crystal; symmetry; functional; formation energy [eV/atom]
V2AuCu; P4/mmm; LDA; 0.09
In2AlGaNSb3; Pmm2; HSE; 0.04